When the reaction O-SnCl3* + NH3 → O-SnCl2(NH2)* + HCl (co-reactant's ligand exchange; following O-H* + SnCl4 → O-SnCl3* + HCl; the grafted Sn is bonded to one O of the surface) on hydroxylated α-cristobalite SiO$_2$(101) (single silanols, 4.9 OH/nm²) (simulation box cross-sectional area: 1.63 nm2) is calculated with r2SCAN+rVV10, the ZPVE correction to ΔE‡ referenced to the adsorbed reactants is -0.16 eV, the change in zero-point energy from the separated reactants to the transition state is -0.04 eV, the ΔZPE of adsorption prior to reaction is 0.12 eV and the zero-point contribution to the reaction energy, with reactants and products each at infinite separation is -0.07 eV.